formula, symmetry, case, method, remark, result
Hf4AuC2, Cmcm, -, r²SCAN, -, absorptive part of the interband relative permittivity at 3 eV 9.2; absorptive part of the interband relative permittivity at 5 eV 8.0
Ba4MnSn3O12, Im-3m, -, r2SCAN+U shifted to the HSE06 gap, -, static refractive index n(0) 2.15; high-frequency relative permittivity 4.61; real part of the complex refractive index at 589 nm 2.25; Abbe number 13; absorption threshold for vertical transitions at α = 1 μm⁻¹ 3.07 eV; theoretical excess of the optical onset over the energy gap 0.41 eV
hP6-WB2, -, -, r²SCAN, -, heat of formation -0.37 eV/atom
K2PtTe2, Immm, -, r2SCAN+rVV10, -, elastic shear modulus 12.7 GPa; Young's modulus 33.2 GPa; Poisson's ratio 0.31; mass per unit volume 5.53 g/cm^3; bulk modulus B 26.7 GPa; universal elastic anisotropy (A_U) 3.5
LiPdIn2, Fm-3m, -, r²SCAN, -, "optical dielectric constant (real part, 633 nm) 1.3; imaginary part of the dielectric constant at a wavelength of 633 nm 21"
LaAgPb, P63mc, -, r²SCAN, -, zz component of the La electric-field-gradient tensor in its principal axis system -0.07 ×10²¹ V/m²; electric field gradient asymmetry η at the lanthanum nucleus 0.00; La quadrupolar coupling magnitude 0.349 MHz; highest ν_NQR(La) 0.075 MHz; zz component of the Ag electric-field-gradient tensor in its principal axis system 3.73 ×10²¹ V/m²; electric field gradient asymmetry η at the silver nucleus 0.00
AuZr2O2, I4/mmm, -, r²SCAN, -, heat of formation -2.37 eV/atom
RbLiPtCl6, P312, -, r2SCAN+rVV10 shifted to the HSE06 gap, -, absorption threshold for vertical transitions at α = 1 μm⁻¹ 3.55 eV; theoretical excess of the optical onset over the energy gap 0.03 eV; absorption threshold for vertical transitions at α = 10 μm⁻¹ 3.66 eV; optical absorption coefficient for vertical transitions at a wavelength of 589 nm 0.00 per μm; photovoltaic efficiency limit of a 0.5 μm film from direct optical transitions 1.1 %
Cs2RbNpBr6, P21/c, -, r2SCAN+rVV10, -, NN Np–Br separation 2.88 Å; NN Rb–Br separation 3.28 Å; NN Cs–Br separation 3.58 Å
Na2Li2NiTeO6, C2, -, HSE, -, magnitude of the largest Ni magnetic moment within atomic spheres 1.71 μB
KCeBr4, C2/m, -, HSE, -, theoretical E_g 4.25 eV
Ce2NiGa12, P4/nbm, -, r²SCAN, -, net magnetic moment μ 0.00 Bohr magnetons per atom
Rb6Mn3Br14, P3, -, r2SCAN+U+rVV10, -, heat of formation -1.51 eV/atom
SrCuGa4, Cmcm, -, r²SCAN, -, absorptive part of the interband relative permittivity at 0.5 eV 112; absorptive part of the interband relative permittivity at 0.75 eV 73; absorptive part of the interband relative permittivity at 1 eV 55; absorptive part of the interband relative permittivity at 1.25 eV 51; absorptive part of the interband relative permittivity at 1.5 eV 41; absorptive part of the interband relative permittivity at 2 eV 24
LaBS3, P21/m, -, r²SCAN, -, stiffness matrix element C11 91.4 GPa; stiffness matrix element C12 24.8 GPa; stiffness matrix element C13 24.5 GPa; stiffness matrix element C22 159 GPa; stiffness matrix element C23 16.6 GPa; stiffness matrix element C33 58.3 GPa
Ba2RhPtBi4, Amm2, -, r2SCAN+rVV10, -, product of resistivity and electron mean free path along the least favourable axis 56.3 ×10⁻¹⁶ Ω m²
SrMgIrO6, P312, -, r²SCAN, -, μ_Ir 0.40 μB; μ_O 0.05 μB
Ce2HfSe5, Pnma, -, r²SCAN, -, μ_Ce 1.00 μB
K2BaPu3O12, P-1, -, HSE, -, theoretical E_g 2.75 eV
CoS, P4/m, -, r2SCAN shifted to the HSE06 gap, -, n_o(589 nm) 3.14; refractive index along the c axis at 589 nm 3.24
TiNbAl2, P4/mmm, -, r²SCAN, "metallic, and in good metals electrons carry most of the heat", Wiedemann–Franz estimate of κ_e at T = 300 K 40 W/m·K; K/μ 1.93; longitudinal wave velocity 6.86 km/s; shear wave velocity 3.80 km/s; average sound velocity 4.23 km/s; θ_D 497 K; minimum lattice thermal conductivity 1.3 W/m·K
CaNbRh2, P4/mmm, -, r²SCAN, -, elastic shear modulus 44.1 GPa; Young's modulus 117 GPa; Poisson's ratio 0.33; mass per unit volume 7.65 g/cm^3; bulk modulus B 114 GPa; universal elastic anisotropy (A_U) 0.22
KPbRhO4, Imma, -, r2SCAN shifted to the HSE06 gap, -, refractive index along the a axis at 589 nm 3.42; refractive index for 589 nm light polarised parallel to the b-axis 3.36; refractive index along the c axis at 589 nm 4.07
WCrRh6, P-6m2, -, r²SCAN, -, zz component of the W electric-field-gradient tensor in its principal axis system -4.12 ×10²¹ V/m²; electric field gradient asymmetry η at the tungsten nucleus 0.00; zz component of the Cr electric-field-gradient tensor in its principal axis system -0.09 ×10²¹ V/m²; electric field gradient asymmetry η at the chromium nucleus 0.00; Cr quadrupolar coupling magnitude 0.311 MHz; highest ν_NQR(Cr) 0.155 MHz
LaNiAgSi2, P4/nmm, -, r²SCAN, -, zz component of the La electric-field-gradient tensor in its principal axis system 5.67 ×10²¹ V/m²; electric field gradient asymmetry η at the lanthanum nucleus 0.00; La quadrupolar coupling magnitude 28.3 MHz; highest ν_NQR(La) 6.06 MHz; zz component of the Ni electric-field-gradient tensor in its principal axis system -1.22 ×10²¹ V/m²; electric field gradient asymmetry η at the nickel nucleus 0.00
Hf2Ga2Al, C2/m, -, r²SCAN, -, "optical dielectric constant (real part, 633 nm) 5.1; imaginary part of the dielectric constant at a wavelength of 633 nm 23"
RhPBr2, P3m1, -, r2SCAN+rVV10 shifted to the HSE06 gap, -, theoretical excess of the optical onset over the energy gap 0.78 eV; absorption threshold for vertical transitions at α = 10 μm⁻¹ 2.97 eV; optical absorption coefficient for vertical transitions at a wavelength of 589 nm 0.00 per μm; photovoltaic efficiency limit of a 0.5 μm film from direct optical transitions 5.7 %
LiTl2PbBr5, Cmc21, -, r2SCAN+rVV10, -, hull distance 17 meV/atom; atomization energy per atom 3.03 eV/atom; mass per unit volume 6.05 g/cm^3; heat of formation with spin-orbit effects included -1.085 eV/atom
Hf4Co3Ru, I4/mmm, 99Ru Mössbauer spectrum, r²SCAN, -, isomer shift at Ru nuclei with respect to a metallic Ru absorber 0.19 mm/s; Mössbauer quadrupole coupling of ruthenium -0.06 mm/s; zz component of the Ru electric-field-gradient tensor in its principal axis system -0.79 ×10²¹ V/m²; electric field gradient asymmetry η at the ruthenium nucleus 0.00
PdCu8, I4/mmm, -, r²SCAN, -, unscreened Drude plasma energy 7.01 eV; lowest bare plasma energy over all polarisations 6.56 eV; LSPR quality factor −ε′/ε″ (λ = 633 nm) 1.0; total solar absorptance of an opaque surface 24 %; T_lum (film thickness 10 nm) 34 %; energy width ΔE of the hyperbolic window 0.00 eV
SrGa4Se7, Pmn21, -, r2SCAN+rVV10, -, cell volume per atom 26.0 A^3/atom
Ag3NiSb3S8, R-3m, -, r²SCAN, -, NN Ni–S separation 2.49 Å; NN Ag–S separation 2.68 Å; NN Sb–S separation 2.69 Å